Computed values

* trigonal In<sub>2</sub>AlNAs<sub>2</sub> [P3m1, No. 156]: PBEsol second-order elastic constant C<sub>33</sub> 145.0 GPa, second-order elastic constant C<sub>44</sub> 26.96 GPa, ν (Hill average) 0.323, Vickers hardness (empirical model) 4.506 GPa, longitudinal sound speed in the polycrystalline material 4.628 km s⁻¹, aggregate shear-wave velocity V<sub>S</sub> 2.366 km s⁻¹
* trigonal ordered ZrS<sub>0.5</sub>Se<sub>1.5</sub> [P-3m1, No. 164]: GFN1-xTB (tight binding) (remark: doubtful: it relaxed to a cell whose proportions differ from the given one's by over 8%) second-order elastic constant C<sub>33</sub> 53.53 GPa, second-order elastic constant C<sub>44</sub> 6.74 GPa, ν (Hill average) 0.331
* hexagonal TiHf<sub>4</sub>AlC<sub>2</sub> [P-6m2, No. 187]: HSE06 second-order elastic constant C<sub>33</sub> 287.7 GPa, second-order elastic constant C<sub>44</sub> 105.1 GPa, ν (Hill average) 0.194, longitudinal sound speed in the polycrystalline material 5.389 km s⁻¹, aggregate shear-wave velocity V<sub>S</sub> 3.322 km s⁻¹, Θ<sub>D</sub> (elastic) 426.7 K
* Nb2Ni [I4/mcm]: PBEsol second-order elastic constant C<sub>33</sub> 332.6 GPa, second-order elastic constant C<sub>44</sub> 67.59 GPa, ν (Hill average) 0.358, longitudinal sound speed in the polycrystalline material 5.768 km s⁻¹, aggregate shear-wave velocity V<sub>S</sub> 2.714 km s⁻¹, Θ<sub>D</sub> (elastic) 366.8 K
* trigonal CsLuCdBr<sub>6</sub> [P312, No. 149]: PBEsol second-order elastic constant C<sub>33</sub> 12.98 GPa, second-order elastic constant C<sub>44</sub> 4.97 GPa, ν (Hill average) 0.340, longitudinal sound speed in the polycrystalline material 2.126 km s⁻¹, aggregate shear-wave velocity V<sub>S</sub> 1.047 km s⁻¹, Θ<sub>D</sub> (elastic) 103.2 K
* Zr2In [P63/mmc]: PBEsol second-order elastic constant C<sub>33</sub> 210.8 GPa, second-order elastic constant C<sub>44</sub> 47.24 GPa, ν (Hill average) 0.297, longitudinal sound speed in the polycrystalline material 4.811 km s⁻¹, aggregate shear-wave velocity V<sub>S</sub> 2.585 km s⁻¹, Θ<sub>D</sub> (elastic) 308.4 K
* InB4NAs4 [R3m]: PBEsol second-order elastic constant C<sub>33</sub> 315.4 GPa, second-order elastic constant C<sub>44</sub> 75.50 GPa, ν (Hill average) 0.204, longitudinal sound speed in the polycrystalline material 6.859 km s⁻¹, aggregate shear-wave velocity V<sub>S</sub> 4.181 km s⁻¹, Θ<sub>D</sub> (elastic) 570.0 K
* tetragonal LaAuAgGe<sub>2</sub> [I-4m2, No. 119]: PBEsol second-order elastic constant C<sub>33</sub> 153.6 GPa, second-order elastic constant C<sub>44</sub> 57.57 GPa, Drude plasma energy ħω_p averaged over directions 4.490 eV, in-plane Drude plasma frequency 4.455 eV, ħω_p,c 4.559 eV, directionally averaged resistivity–mean free path product 18.28 10⁻¹⁶ Ω m²
* trigonal TaMoCSe<sub>2</sub> [P3m1, No. 156]: HSE06+D3(BJ) second-order elastic constant C<sub>33</sub> 116.6 GPa, second-order elastic constant C<sub>44</sub> 49.13 GPa, ν (Hill average) 0.214
* tetragonal BaRhCoP<sub>2</sub> [I-4m2, No. 119]: HSE06 second-order elastic constant C<sub>33</sub> 135.7 GPa, second-order elastic constant C<sub>44</sub> 53.08 GPa, ν (Hill average) 0.234, longitudinal sound speed in the polycrystalline material 5.353 km s⁻¹, aggregate shear-wave velocity V<sub>S</sub> 3.156 km s⁻¹, Θ<sub>D</sub> (elastic) 394.8 K
* tetragonal Ta<sub>4</sub>W<sub>3</sub> [I4/mmm, No. 139]: r²SCAN second-order elastic constant C<sub>33</sub> 357.1 GPa, second-order elastic constant C<sub>44</sub> 58.09 GPa, ν (Hill average) 0.378, longitudinal sound speed in the polycrystalline material 4.337 km s⁻¹, aggregate shear-wave velocity V<sub>S</sub> 1.921 km s⁻¹, Θ<sub>D</sub> (elastic) 251.1 K
* hexagonal MgRh<sub>5</sub> [P-62m, No. 189]: PBEsol second-order elastic constant C<sub>33</sub> 387.8 GPa, second-order elastic constant C<sub>44</sub> 83.29 GPa, Drude plasma energy ħω_p averaged over directions 3.253 eV, in-plane Drude plasma frequency 3.154 eV, ħω_p,c 3.443 eV, directionally averaged resistivity–mean free path product 14.25 10⁻¹⁶ Ω m²
* Pt3Ni3Ge2Si [P-62m]: PBEsol second-order elastic constant C<sub>33</sub> 250.8 GPa, second-order elastic constant C<sub>44</sub> 87.44 GPa, ν (Hill average) 0.371, longitudinal sound speed in the polycrystalline material 4.713 km s⁻¹, aggregate shear-wave velocity V<sub>S</sub> 2.136 km s⁻¹, Θ<sub>D</sub> (elastic) 304.4 K
* tetragonal MoPt<sub>3</sub>Al<sub>2</sub> [P4/mmm, No. 123]: PBEsol second-order elastic constant C<sub>33</sub> 317.6 GPa, second-order elastic constant C<sub>44</sub> 99.03 GPa, ν (Hill average) 0.332, longitudinal sound speed in the polycrystalline material 5.020 km s⁻¹, aggregate shear-wave velocity V<sub>S</sub> 2.515 km s⁻¹, Θ<sub>D</sub> (elastic) 345.1 K
* tetragonal WCo<sub>3</sub>In<sub>2</sub> [P4/mmm, No. 123]: PBEsol second-order elastic constant C<sub>33</sub> 236.1 GPa, second-order elastic constant C<sub>44</sub> 105.0 GPa, ν (Hill average) 0.315, longitudinal sound speed in the polycrystalline material 4.922 km s⁻¹, aggregate shear-wave velocity V<sub>S</sub> 2.558 km s⁻¹, Θ<sub>D</sub> (elastic) 354.5 K
* rhombohedral RbInO<sub>2</sub> [R-3m, No. 166]: BEEF-vdW second-order elastic constant C<sub>33</sub> 150.3 GPa, second-order elastic constant C<sub>44</sub> 34.22 GPa, ν (Hill average) 0.272, longitudinal sound speed in the polycrystalline material 4.824 km s⁻¹, aggregate shear-wave velocity V<sub>S</sub> 2.701 km s⁻¹, Θ<sub>D</sub> (elastic) 352.1 K
* rhombohedral WB<sub>2</sub> (tungsten diboride) [R-3m, No. 166]: r²SCAN second-order elastic constant C<sub>33</sub> 938.3 GPa, second-order elastic constant C<sub>44</sub> 294.6 GPa, ν (Hill average) 0.189, longitudinal sound speed in the polycrystalline material 7.447 km s⁻¹, aggregate shear-wave velocity V<sub>S</sub> 4.612 km s⁻¹, Θ<sub>D</sub> (elastic) 713.4 K
* trigonal CaSn<sub>2</sub>Se<sub>3</sub> [P-3m1, No. 164]: PBEsol second-order elastic constant C<sub>33</sub> 82.32 GPa, second-order elastic constant C<sub>44</sub> 46.18 GPa, ν (Hill average) 0.264, longitudinal sound speed in the polycrystalline material 4.193 km s⁻¹, aggregate shear-wave velocity V<sub>S</sub> 2.375 km s⁻¹, Θ<sub>D</sub> (elastic) 264.0 K
* ZrV2B6 [P6/mmm]: PBEsol second-order elastic constant C<sub>33</sub> 444.8 GPa, second-order elastic constant C<sub>44</sub> 227.2 GPa, ν (Hill average) 0.169, longitudinal sound speed in the polycrystalline material 10.23 km s⁻¹, aggregate shear-wave velocity V<sub>S</sub> 6.459 km s⁻¹, Θ<sub>D</sub> (elastic) 1035 K
* trigonal SrSnSO<sub>6</sub> [P312, No. 149]: PBEsol second-order elastic constant C<sub>33</sub> 128.1 GPa, second-order elastic constant C<sub>44</sub> 42.47 GPa, ν (Hill average) 0.301, longitudinal sound speed in the polycrystalline material 6.107 km s⁻¹, aggregate shear-wave velocity V<sub>S</sub> 3.261 km s⁻¹, Θ<sub>D</sub> (elastic) 463.9 K
* rhombohedral Pb<sub>4</sub>GeSe<sub>2</sub>Te<sub>3</sub> [R3m, No. 160]: PBEsol second-order elastic constant C<sub>33</sub> 75.23 GPa, second-order elastic constant C<sub>44</sub> 49.79 GPa, ν (Hill average) 0.243, longitudinal sound speed in the polycrystalline material 3.380 km s⁻¹, aggregate shear-wave velocity V<sub>S</sub> 1.969 km s⁻¹, Θ<sub>D</sub> (elastic) 209.8 K
* tetragonal Ti<sub>3</sub>TaCN<sub>3</sub> [P4/mmm, No. 123]: PBEsol second-order elastic constant C<sub>33</sub> 687.1 GPa, second-order elastic constant C<sub>44</sub> 171.4 GPa, ν (Hill average) 0.224, longitudinal sound speed in the polycrystalline material 8.569 km s⁻¹, aggregate shear-wave velocity V<sub>S</sub> 5.110 km s⁻¹, Θ<sub>D</sub> (elastic) 787.9 K
* Y2HfN3 [P-3m1]: PBEsol second-order elastic constant C<sub>33</sub> 396.7 GPa, second-order elastic constant C<sub>44</sub> 160.1 GPa, Drude plasma energy ħω_p averaged over directions 5.259 eV, in-plane Drude plasma frequency 5.492 eV, ħω_p,c 4.758 eV, directionally averaged resistivity–mean free path product 15.74 10⁻¹⁶ Ω m²
* rhombohedral Ti<sub>2</sub>In<sub>2</sub>N [R-3m, No. 166]: PBEsol second-order elastic constant C<sub>33</sub> 238.2 GPa, second-order elastic constant C<sub>44</sub> 49.37 GPa, ν (Hill average) 0.285, longitudinal sound speed in the polycrystalline material 5.249 km s⁻¹, aggregate shear-wave velocity V<sub>S</sub> 2.879 km s⁻¹, Θ<sub>D</sub> (elastic) 378.1 K